First-principles data

compound & system & theory & remark & Bader charge of Al (ground state) [e] & Bader charge of Al (with the core hole, counting its charge) [e] \\
\hline
amorphous Al$_2$O$_3$ with 7.2 OH groups/nm² & surface Al atom (bonded to 4 O, and to N of the adsorbate; 1.7 Å below the adsorbate-free surface's top heavy atom) beside intact adsorbed SiH2(NEt2)2, θ = 0.45 nm⁻² & r2SCAN on r2SCAN+rVV10 geometries & one small patch, and a learned potential made the glass; the surface is metastable, as it has a lower form & 2.51 & 2.89 \\
clean Al(111) surface & surface Al atom (bonded to 9 Al, and to C of the adsorbate; 0.3 Å above the adsorbate-free surface's top heavy atom) beside intact adsorbed hexafluorobutadiene, θ = 0.91 nm⁻² & r2SCAN on r2SCAN+rVV10 geometries & at best metastable, as a reacted form is lower & 0.75 & -0.60 \\